Computed values

## Cs3CaMg2Cl9 (space group P-3m1)
r2SCAN+rVV10 results
electrons per atom (filled shells, Cs 5p): 6.0
band centre from the valence band top (filled shells, Cs 5p): -5.73 eV
electrons per atom (filled shells, Cl 3p): 5.8
band centre from the valence band top (filled shells, Cl 3p): -1.20 eV

## LiTlOsBr6 (space group P-31c)
HSE results
calculated least direct gap: 1.52 eV

## TlAtCl₄ (space group Fddd)
r2SCAN+rVV10 results
volume: 33 Å³ per atom

## KNpB₁₂ (space group Fm-3m)
r²SCAN results
mean Bader basin volume (K): 15.6 Å³
mean Bader basin volume (Np): 20.2 Å³
mean Bader basin volume (B): 9.0 Å³

## BaPdF₅ (space group C2/c)
r2SCAN shifted to the HSE06 gap results
refractive index at long wavelengths: 2.00
electronic permittivity: 3.98
refractive index at 589 nm: 2.26
birefringence at long wavelengths: 0.776
birefringence at 589 nm: 1.320
onset of direct absorption at 1 per μm: 3.00 eV

## FePdCl₅ (space group C2/c)
r2SCAN+U+rVV10 results
mean Bader charge (Fe): 1.59 e
mean Bader charge (Pd): 0.74 e
mean Bader charge (Cl): -0.47 e

## Ca₂CoSi₂ (space group C2/m)
r²SCAN results
field gradient Vzz (Co): -5.11 ×10²¹ V/m²
field gradient's asymmetry (Co): 0.32
quadrupole coupling size (Co): 51.9 MHz
highest NQR line (Co): 11.0 MHz

## ordered Mg₁.₅Zn₄.₅Al (space group Immm)
r²SCAN results
wavelength (dip in reflectance): 690 nm
reflectance (dip in reflectance): 70 %

## Ag₃InHfTe₄ (space group P-43m)
r2SCAN+rVV10 results
volume: 34 Å³ per atom

## Ag₂CuRhF₆ (space group P2₁/c)
r²SCAN results
electrons per atom (filled shells, F 2p): 5.6
band centre from the valence band top (filled shells, F 2p): -6.09 eV

## TbRh₂B₂C (space group I4/mmm)
r²SCAN results
electrons per atom (filled shells, Tb 5d): 1.8
band centre from the Fermi level (filled shells, Tb 5d): -3.21 eV
electrons per atom (filled shells, Rh 4d): 8.2
band centre from the Fermi level (filled shells, Rh 4d): -2.68 eV
electrons per atom (filled shells, B 2p): 2.4
band centre from the Fermi level (filled shells, B 2p): -4.55 eV

## Mg₂PdSn₂ (space group I4₁/amd)
r²SCAN results
absorption of a small sphere in water (400 to 700 nm): 9.3 μm²/μm³
absorption of a small sphere in water (700 to 1350 nm): 4.5 μm²/μm³

## Sc₂NbZn₆ (space group P6/mmm)
r²SCAN results
unscreened plasma energy of free electrons: 3.94 eV
least unscreened plasma energy over polarisations: 3.28 eV
lowest plasmon: 15.11 eV
plasmonic quality −ε1/ε2 at 633 nm: 0.02
sunlight absorbed by an opaque piece: 45 %
daylight through a 10 nm film: 30 %

## NaHf₂Te₄ (space group P2/m)
r2SCAN+rVV10 results
states at Fermi level with spin-orbit coupling: 0.36 per eV per atom

## Co₂PdSe₄ (space group Fd-3m)
r²SCAN results
wavelength (dip in reflectance): 440 nm
reflectance (dip in reflectance): 44 %

## Cs₂RhBr₄F₂ (space group I4/mmm)
r2SCAN+rVV10 results
mean electron mass: 7.40 electron masses

## SrAgScSe₂S (space group Cmcm)
r²SCAN results
bulk modulus: 57 GPa

## Y₂MgIr₄Ga₃ (space group P-4m2)
r²SCAN results
reflectance (450 nm): 54 %
reflectance (550 nm): 54 %
reflectance (633 nm): 54 %
reflectance (650 nm): 53 %

## NbV2B (space group Cmcm)
r²SCAN results
resistivity times mean free path along worst axis: 23.0 ×10⁻¹⁶ Ω m²

## K₂LaPaSe₄ (space group P2/m)
r2SCAN+rVV10 results
calculated band gap: 0.0 eV

## Y₄CI₅ (space group C2/m)
r2SCAN+rVV10 results
wavelength (dip in reflectance): 440 nm
reflectance (dip in reflectance): 17 %

## Ru₂InP (space group Pmmn)
r²SCAN results
interband ε2 (3 eV): 17
interband ε2 (5 eV): 11

## Mg₃NiAl₃Ge₂ (space group P-62m)
r²SCAN results
volume: 17 Å³ per atom

## Ba₅In₂Bi₆ (space group Pbam)
r2SCAN+rVV10 results
states at the Fermi level: 0.038 per eV per atom

## Ti₂Ni₂AlBi (space group I-42d)
r²SCAN results
elastic constant (C11): 233 GPa
elastic constant (C12): 79.3 GPa
elastic constant (C13): 75.1 GPa
elastic constant (C33): 225 GPa
elastic constant (C44): 71.6 GPa
elastic constant (C66): 70.8 GPa

## Sr₂Zn₃GaGe₄ (space group P-4m2)
r²SCAN results
plasma frequency: 4.55 eV
rms Fermi velocity: 9.62 ×10⁵ m/s
resistivity times mean free path: 26.1 ×10⁻¹⁶ Ω m²
lowest plasma frequency: 0.93 eV
highest plasma frequency: 5.54 eV
resistivity times mean free path along best axis: 17.9 ×10⁻¹⁶ Ω m²

## MnNpI₆ (space group P-31m)
HSE results
calculated band gap: 1.9 eV

## Y2MgZrO (space group P4/mmm)
r²SCAN results
field gradient Vzz (Zr): -6.81 ×10²¹ V/m²
field gradient's asymmetry (Zr): 0.00
quadrupole coupling size (Zr): 29.0 MHz
highest NQR line (Zr): 8.70 MHz
field gradient Vzz (O): 0.05 ×10²¹ V/m²
field gradient's asymmetry (O): 0.00

## ScGa₂AlS₆ (space group C2/c)
r²SCAN results
band centre from the valence band top (filled shells, S 3p): -2.71 eV

## NiGePoO (space group P4/nmm)
r2SCAN+rVV10 results
states at Fermi level with spin-orbit coupling: 0.27 per eV per atom

## BaZn₂Hf₂O₇ (space group I4/mmm)
r²SCAN results
bulk modulus: 167 GPa

## Ca₂MnZn₃Ge₄ (space group P-4m2)
r²SCAN results
resistivity times mean free path along worst axis: 992 ×10⁻¹⁶ Ω m²